{"formula": "beta-PbO2", "sg": "P42/mnm", "case": "S substituting for O, 1 in 16", "xc": "WC", "remark": "doubtful: it includes the strain energy of another functional's geometry", "energy of substitution [eV]": 1.85}
{"formula": "ordered Sc₄.₅In₁.₅N", "sg": "P3̄m1", "case": "In-site Pb (site 2 of 2), 1 of 6 replaced", "xc": "BEEF-vdW", "energy of substitution [eV]": 0.27}
{"formula": "NiAs-type PtSn", "sg": "P63/mmc", "case": "Si substituting for Pt, 1 in 16", "xc": "PBEsol", "remark": "doubtful", "energy of substitution [eV]": 1.85}
{"formula": "CrB-type MnB", "case": "Mn-site Fe, 1 of 12 replaced", "xc": "HSE06", "remark": "doubtful", "energy of substitution [eV]": -0.21}
{"formula": "HfIrCoIn", "sg": "F4̄3m", "case": "Co-site Fe, 1 of 8 replaced", "xc": "PBEsol", "energy of substitution [eV]": 0.25}
{"formula": "L10 NbIr", "case": "Nb-site In, 1 of 16 replaced", "xc": "HSE06", "energy of substitution [eV]": 0.92}
{"formula": "Be2HgZnTe4", "sg": "P3m1", "case": "Bi substituting for Te (next to 1 Be and 3 Zn), 1 in 16", "xc": "r2SCAN", "energy of substitution [eV]": 1.89}
{"formula": "TiNbSi", "sg": "P31m", "case": "Ti-site Mg, 1 of 9 replaced", "xc": "HSE06", "energy of substitution [eV]": 0.94}
{"formula": "Ni₅B₃", "sg": "Fmmm", "case": "Ni-site Pt (4-fold site), 1 of 20 replaced", "xc": "HSE06", "energy of substitution [eV]": 0.90}
{"formula": "B₃As₂Sb", "sg": "I4̄m2", "case": "As-site Si, 1 of 10 replaced", "xc": "MACE-MPA-0 (machine-learned potential)", "energy of substitution [eV]": 0.53}
{"formula": "Mg₇In", "sg": "C2/m", "case": "In-site Ag, 1 of 4 replaced", "xc": "PBEsol", "energy of substitution [eV]": 0.14}
{"formula": "Ni₆Zn₂N", "sg": "P4/mmm", "case": "Zn-site Hg, 1 of 8 replaced", "xc": "PET-OMAD-S (machine-learned potential)", "energy of substitution [eV]": 0.97}
{"formula": "LaHfNO₂", "sg": "I2₁2₁2₁", "case": "N-site P, 1 of 6 replaced", "xc": "r2SCAN+D3(BJ)-ATM", "remark": "doubtful: it includes the strain energy of another functional's geometry", "energy of substitution [eV]": 2.68}
{"formula": "SrCaMnSe₃", "sg": "Cmcm", "case": "Mn-site Ag, 1 of 6 replaced", "xc": "vdW-DF", "remark": "not the ground state; doubtful: it includes the strain energy of another functional's geometry", "energy of substitution [eV]": 1.00}
{"formula": "ordered W₀.₅Mo₀.₅S₂", "case": "Mo-site vanadium in a sheet, 1 of 6 replaced", "xc": "r2SCAN", "energy of substitution [eV]": 0.25}
{"formula": "YAlO₃", "sg": "Pnma", "case": "O-site Ge (5-fold site), 1 of 24 replaced", "xc": "vdW-DF-cx", "remark": "doubtful: it includes the strain energy of another functional's geometry", "energy of substitution [eV]": 12.63}
{"formula": "Ag₅InSn", "sg": "C2/c", "case": "In-site Al, 1 of 4 replaced", "xc": "HSE06", "energy of substitution [eV]": 0.06}
{"formula": "A15 Nb₃Al", "case": "Nb-site Ir, 1 of 24 replaced", "xc": "HSE06", "energy of substitution [eV]": -1.96}
{"formula": "Sr₃Ag₉In₂", "sg": "C2/m", "case": "Sr-site La (18-fold site), 1 of 6 replaced", "xc": "PET-OMAD-S (machine-learned potential)", "energy of substitution [eV]": 0.11}
{"formula": "ZrNi₂In₅", "sg": "C2/m", "case": "Ni-site Fe, 1 of 8 replaced", "xc": "r2SCAN", "energy of substitution [eV]": 1.01}
{"formula": "Ti₄MnSe₈", "sg": "R3̄m", "case": "Ti-site Pb (site 2 of 2), 1 of 16 replaced", "xc": "SevenNet-0 (machine-learned potential)", "energy of substitution [eV]": 2.89}
{"formula": "CrB-type ScSi", "case": "Sc-site Ti, 1 of 14 replaced", "xc": "PBEsol", "energy of substitution [eV]": 0.39}
{"formula": "Sc₄As₃Te", "sg": "P6₃/mmc", "case": "As-site P (site 1 of 2), 1 of 18 replaced", "xc": "PBEsol", "energy of substitution [eV]": -0.27}
{"formula": "inverse Heusler Mn₂CoGe", "sg": "F4̄3m", "case": "Ge-site Sb, 1 of 8 replaced", "xc": "PBEsol", "remark": "doubtful", "energy of substitution [eV]": 1.17}